Simulation summary

[r2SCAN on r2SCAN+rVV10 geometries] hydroxylated α-quartz SiO₂(101̄0) with 7.6 vicinal silanol groups per nm², Cl atom (bonded to Al; accepting an H bond from O) of intact adsorbed AlMe2Cl, coverage 0.76 per nm²: ground-state QTAIM charge of Cl = -0.81 e, Bader charge on core-ionised Cl, counting the hole's positive charge = 0.01 e, number of electrons gained by the adsorbate on core-hole formation from Bader analysis, which overestimates the charge transfer = 0.09
[r2SCAN+rVV10] free-standing wurtzite (P6_3mc) ZnO(0001) slab with 6 cation layers, 2×2 cell, with 3 × (OH⁻ added on the positive face and H⁺ added on the negative face) per 36 Å² cell (remark: not checked against measurements): percent change in the distance between cation planes 1 and 2 with respect to the bulk (counting from the positively polarized surface) = 4.8 %, percent change in the distance between cation planes 2 and 3 with respect to the bulk (counting from the positively polarized surface) = 1.7 %, percent change in the distance between cation planes 3 and 4 with respect to the bulk (counting from the positively polarized surface) = 1.6 %, percent change in the distance between cation planes 4 and 5 with respect to the bulk (counting from the positively polarized surface) = 1.6 %, percent change in the distance between cation planes 5 and 6 with respect to the bulk (counting from the positively polarized surface) = 1.8 %
[rev-vdW-DF2] adsorbed Nb(CH₃)₃Cl₂ splitting into adsorbed Nb(CH₃)₂Cl₂ and adsorbed CH₃ on the Si-terminated (101̄2) facet of NbSi₂, precovered with 6.5 CH₃ nm⁻², 1.53 nm² cell (remark: the barrier may be far too high, as the path may not begin at the reactant's lowest pose; the saddle has no imaginary mode on a rigid slab; the surface itself rearranges; the layer rearranges into a higher form than its reference, and a lower one may exist; may include a further rebuilding of the surface): Nb-C separation at the saddle point for the dissociating bond = 3.18 angstrom, net atomic Bader charges summed over the adsorbate in the transition state = -1.35 e, zero-point energy contribution to the forward activation barrier = 0.10 eV
[HSE06] adatom of vanadium on free-standing monolayer 2H-WS2 (remark: such sites, shapes and spins missed their lab check): net spin magnetic moment (q = -1) = 6 μB, separation between the V atom and its closest neighbour, S, for q = -1 = 2.33 angstrom, height of the V atom above the outermost atomic plane (q = -1) = 1.43 angstrom, Bader charge of V for the defect in charge state -1 = 0.70 e
[optB88-vdW//rev-vdW-DF2] reaction Co(tmeda)Cl2* → Co(tmeda)Cl* + Cl* on Si-terminated CoSi2(111) precovered with 6.1 Co per nm², 1.49 nm² cell, tmeda: tetramethylethylenediamine (remark: the same calculation in rev-vdW-DF2 missed its lab check on clean surfaces' barriers; the saddle has no imaginary mode on a rigid slab): ETS relative to the gas-phase reactant = -2.62 eV
[r2SCAN+rVV10] Ruddlesden-Popper Sr5Ti4O13 with 1 Zr for Ti in 2 formula units, stress-free, space group C2 (remark: not checked against measurements): effective number of nearest neighbors around Ti = 6, greatest distance of any Ti atom from its ideal site = 0.13 angstrom, average bond length at the Zr sites = 2.066 angstrom, shortest Zr–ligand distance = 2.063 angstrom, effective number of nearest neighbors around Zr = 6, greatest distance of any Zr atom from its ideal site = 0.01 angstrom
[HISS] interstitial hydrogen in amorphous indium tin oxide (In:Sn = 5:1), mean over samples, Fermi level at the conduction band minimum, against ½H2 (remark: a learned potential made the glass; the activation energy is too high, to judge by measurements on In-Ga-Zn oxides): E_form,min + E_mig (long-range), charge +1 = 0.07 eV
[HSE06] near-interfacial nitrogen vacancy in the Si₃N₄/GaN(11̄00) system, 0.5 Å into the GaN from interface 2, at a site bonded to 3 Ga + 1 Si, Fermi level at the VBM of GaN, against N2 molecules (remark: one site in one model; includes a wider rearrangement of the stack; not converged with the cell's size; not checked against measurements): E^f (q = +3) = -0.89 eV, E^f (q = +2) = 0.86 eV
[B3LYP-D4/C-PCM] the second transition state in the aqueous cleavage of the Ta-O bond of TaO(OH)2-OTaO(OH)2 (a cluster model of Ta2O5) by F⁻, 1 further explicit water, etchant at 1 mol/L, a path on which the metal first binds the new group; at this point: Ta-O breaks: Ta(central)–O(leaving) bond length = 3.213 angstrom, magnitude of the imaginary frequency ν‡ = 64 cm^-1
[HSE06 ΔSCF on r2SCAN+rVV10 geometries] amorphous HfO₂ with 6.7 F atoms/nm², surface O atom (bonded to 3 Hf, and to Al of the adsorbate; 3.1 Å below the adsorbate-free surface's top heavy atom) beside intact adsorbed AlMe3, coverage 0.84 per nm² (remark: its lab check passed, but had no case like this; one small patch, and a learned potential made the glass; the surface is metastable, as it has a lower form): EB(O 1s) (adsorbate-free surface E_vac = 0, calibrated to one experimental line) = 536.56 eV, O 1s core-level shift with respect to the substrate line = 0.93 eV
[PBEsol on HSE06 geometries] monoclinic ZrO2 (space group P21/c), Ta on Zr's site, charge 0, spin 1/2, about C1 symmetry, nucleus: O with 1 Ta at 2.05 Å and 2 Zr at 2.05 to 2.17 Å, 2.05 Å from the atom with the most spin: Fermi contact hyperfine coupling a_iso of ¹⁷O = 3.94 MHz, axial component of the ¹⁷O hyperfine tensor, (A∥ − A_iso)/2 = -1.84 MHz, ¹⁷O quadrupolar coupling constant CQ = -1.22 MHz, Voronoi spin population of the atom = 0.027 electrons
[LAK on r2SCAN geometries] amorphous In-Ga-Zn-O (In:Ga:Zn = 2:3:1), O atom (bonded to 2 In and 1 Ga; 3.11 Å from the defect) at interstitial H (charge -1; as a hydroxyl; nearest metals Ga at 2.3 Å, Zn at 2.5 Å, Zn at 2.8 Å, Ga at 2.9 Å and In at 2.9 Å) (remark: such values missed their lab check; a learned potential made the glass; it may ionize in a larger cell; metals trap two of the electrons, and in HSE06 such forms are almost never as stable as charge +1): ¹⁷O NMR quadrupolar coupling parameter C_Q = 5.28 MHz
[r2SCAN] a-InGaZnO₄ at a low density of 4.75 g/cm³, Zn atom (neighbours O at 2.05, 2.06, 2.07, 2.08 and 2.17 Å; nearest metal Ga at 2.82 Å; 3.05 Å from the defect) at an O vacancy with one H 3.6 Å away (charge 0; as H on metal; the missing O was bonded to 1 In, 2 Ga and 1 Zn; the metals nearest to the vacant site are Ga at 1.8 Å, Zn at 2.7 Å, Ga at 3.0 Å, Ga at 3.4 Å and Ga at 3.7 Å) (remark: a learned potential made the glass; this form is never the stable one in HSE06): s-projected atomic spin population (PAW sphere) = 0.002 electrons, p contribution to the atom's net spin in its projector augmented-wave (PAW) sphere = 0.001 electrons, d component of the site-projected spin magnetisation (PAW sphere) = 0.002 electrons
[r2SCAN] Nb4N3 (space group I4/mmm), Cr on Nb's site, the lowest of the inequivalent sites: q_Bader(Cr) = 1.25 e, Cr magnetic moment = 2.52 μB, relaxation volume = -2.8 Å³, shortest chromium-nitrogen distance = 2.11 angstrom
[HSE06-D3(BJ)//r2SCAN+rVV10] otherwise hydrogen-terminated Ge(001) 2x1 surface, reaction AsCl3(g) → AsCl2* + Cl* (dissociative adsorption) at the two atoms of one dimer (bare Ge and bare Ge), 2.56 nm² cell (remark: not checked against measurements): adsorption energy prior to reaction, negative for binding = -0.76 eV, overall reaction energy, from the separated reactants to the product = -2.73 eV
[PBEsol ΔSCF on r2SCAN+rVV10 geometries] p(2×2)-O/Ir(111) (0.25 ML, fcc hollow), C atom (bonded to 3 H and C; C-C 1.52 Å; one of 2 alike) of intact adsorbed tBuNH2, coverage 0.98 per nm² (remark: not checked against measurements): core-level C 1s binding-energy shift (relative to C bonded to 3 H and C in gaseous tBuNH2, after adding the adsorbate-free surface's work function) = -0.35 eV
[PBEsol] polar orthorhombic (Pca21) HfO2 with Y on 6.25% of the cation sites and Mo on 3.12% of the cation sites, stress-free, one quasi-random Hf29Y2MoO64 cell (remark: not checked against measurements): a = 5.241 angstrom, cell length b = 5.033 angstrom, lattice constant c = 5.057 angstrom
[RPBE ΔSCF on r2SCAN+rVV10 geometries] adsorbate-free Mo (110) facet, surface Mo atom (bonded to 10 Mo, and to Si of the adsorbate; 0.1 Å above the adsorbate-free surface's top heavy atom; one of 3 alike) beside intact adsorbed SiH2, coverage 0.89 per nm² (remark: its lab check passed, but had no case like this; at best metastable, as a reacted form is lower): Mo 3d5/2 binding energy (referenced to the Fermi level, calibrated to one measured line) = 227.73 eV, Mo 3d5/2 core-level shift with respect to the substrate line = -0.17 eV
[HSE06] tetragonal SrTiO₃, Re_{Ti}, charge 0, spin 3/2, about C4h symmetry, nucleus: O with 2 Ti at 1.93 to 1.98 Å and 3 Sr at 2.75 to 2.76 Å, 4.38 Å from the atom with the most spin, mean of 24 alike (remark: some of the distortion may be the host's own): Fermi contact hyperfine coupling a_iso of ¹⁷O = -0.10 MHz, axial component of the ¹⁷O hyperfine tensor, (A∥ − A_iso)/2 = -0.20 MHz, ¹⁷O quadrupolar coupling constant CQ = -1.15 MHz, asymmetry parameter of the electric-field-gradient (EFG) tensor = 0.04, Voronoi spin population of the atom = 0.003 electrons
[HSE06//r2SCAN+rVV10] Si(100)-p(2×2) + 13.5 F/nm², adsorbed on the bare buckled-dimer surface, removal of one surface atom as SiF4(g), 1.18 nm² cell (remark: not checked against measurements; a rebuilt layer, which a real surface needn't reach; an upper bound): energy of removal at the most favourable site found, using surface ligands where any are needed = 1.23 eV
[HSE06] interstitial H near the interface of SiO2 on GaN(1-100), 1.9 Å into the amorphous SiO2 from interface 2, bonded to 1 O at charge +1, bonded to 1 Si at charge -1 (remark: one site in one model; its depth differs with its charge): net spin magnetic moment in charge state -1 = 0.00 μB, H–Si bond length, the shortest bond of the H atom, in charge state -1 = 1.468 angstrom, IAO charge of the H atom, charge state -1 = -0.19 e
[binary-encounter-Bethe (BEB) theory on G0W0 levels//ωB97X-D3(BJ)] gaseous Hf(NMe2)3(SMe), name: tris(dimethylamido)(methanethiolato)hafnium (remark: not checked against measurements): ionization rate constant Kiz for Maxwellian electrons at Te = 2 eV = 1.8e-15 m³/s, ionization rate constant Kiz for Maxwellian electrons at Te = 3 eV = 1.2e-14 m³/s, ionization rate constant Kiz for Maxwellian electrons at Te = 5 eV = 6.4e-14 m³/s, ionization rate constant Kiz for Maxwellian electrons at Te = 10 eV = 3e-13 m³/s
[r2SCAN] Ba-doped polar orthorhombic Hf₀.₅Zr₀.₅O₂ (Pca2₁) with Ba on 6.25% of cation sites and charge-compensating vacancies on 3.12% of O sites, clamped to the polar phase's (001) plane at 0% biaxial strain, in its own lowest orientation, one quasi-random Hf15Zr15Ba2O62 cell (remark: not checked against measurements): shortest edge length of the pseudo-cubic unit cell = 5.051 angstrom, middle pseudocubic lattice parameter = 5.138 angstrom, longest cell edge in the pseudocubic setting = 5.313 angstrom
[detailed balance with unit sticking on RPBE//rev-vdW-DF2] SiI3CH3 adsorbed on Si/Ti-terminated C54-TiSi2(131) (axes a < b < c) (remark: the same calculation in rev-vdW-DF2 missed its lab check on binding energies; an adsorbate has partly split; some starts fell apart, so it may be short-lived): log10 k_des(200 °C) in s⁻¹ = 7.6, log10 k_des(300 °C) in s⁻¹ = 9.1, log10 k_des(400 °C) in s⁻¹ = 10.2